Simulation summary

Q: What does DFT-r2SCAN give for O-vacancy defect near the interface of an amorphous HfO2 film on amorphous Al2O3 (5.0 Å into the a-Al2O3 from interface 1) (remark: one site in one model; a metastable level in HSE06; includes a wider rearrangement of the stack; a lower state of another sort isn't counted; an unsure charge correction; a lower structure may be missing; the same calculation in HSE06 missed its lab check)?
A: The transition level above valence band of amorphous HfO2 (+2/+1) is 3.01 eV.